Computed values

- monoclinic CaGe2O5: HSE06 calculated max. energy gap near E_F 4.627 eV, calculated occupied-unoccupied gap 4.627 eV
- Cd2HgSe2Te in Cm, neutral Te vacancy (VTe), 36 atoms per supercell: PBEsol calculated max. energy gap near E_F 0.519 eV, calculated occupied-unoccupied gap 0.519 eV
- In3Al3PAs5 in R3, Sn dopant on an Al site (SnAl) (site 3 of 3), 1 out of 6: PBE0 calculated max. energy gap near E_F 0.829 eV, largest atomic spin magnetic moment 0.151 μB
- SrCaHgP2 in Cmc2_1, Y dopant on a Sr site (YSr), 1 out of 6: HSE06 calculated max. energy gap near E_F 0.943 eV, calculated occupied-unoccupied gap 0.000 eV
- Na2CdSnCl6 in R3, neutral Na vacancy (site 2 of 2), 40-atom cell: r2SCAN+rVV10 calculated max. energy gap near E_F 2.831 eV, calculated occupied-unoccupied gap 0.000 eV
- delafossite CuInO2 in R-3m: mBJ calculated max. energy gap near E_F 0.663 eV, calculated occupied-unoccupied gap 0.663 eV
- Ga2Ge2O7 in C2/m, In substituting for Ge, 1 in 6: r²SCAN calculated max. energy gap near E_F 2.893 eV, calculated occupied-unoccupied gap 0.000 eV
- ordered Cd0.25Hg0.5Zn0.25Te in R3m, neutral Hg antisite on the Te site (HgTe) (next to 3 Cd and 1 Hg), 32 atoms per supercell: HSE06 calculated max. energy gap near E_F 0.761 eV, calculated occupied-unoccupied gap 0.761 eV
- KNaPH in P3m1: LDA calculated max. energy gap near E_F 0.939 eV, calculated occupied-unoccupied gap 0.939 eV
- akimotoite (magnesium metasilicate) in R-3: HISS calculated max. energy gap near E_F 9.490 eV, calculated occupied-unoccupied gap 9.490 eV; vs experiment: MgSiO3 (enstatite, Pbca): band gap = 8.8 eV (300 K, normal-incidence specular reflectance)
- Cd2ZnSSe2 in Cmc2_1, Mg dopant on a Zn site (MgZn), 1 out of 6: HSE06 calculated max. energy gap near E_F 2.040 eV, calculated occupied-unoccupied gap 2.040 eV
- WSTe, As dopant on a Te site (AsTe) in a sheet, 1 out of 12: HSE06 (remark: doubtful: the cells may be in different spin or electronic states, so their differences needn't come from the stated change) calculated max. energy gap near E_F 1.443 eV, calculated occupied-unoccupied gap 0.000 eV
- CsNbP2O8 in C2/m, neutral P interstitial, 36-atom cell: LDA+U calculated max. energy gap near E_F 2.337 eV, calculated occupied-unoccupied gap 0.000 eV
- stannite Cu2CdSiTe4 in I-42m, Sb substituting for Te, 1 in 16: HSE06 calculated max. energy gap near E_F 0.933 eV, calculated occupied-unoccupied gap 0.000 eV
- CsCaHF2 in P4/mmm: DSH calculated max. energy gap near E_F 7.559 eV, calculated occupied-unoccupied gap 7.559 eV
- orthorhombic ZnSiN2 in Pna21, As substituting for N (site 2 of 2), 1 in 16: HSE06 calculated max. energy gap near E_F 3.380 eV, calculated occupied-unoccupied gap 3.380 eV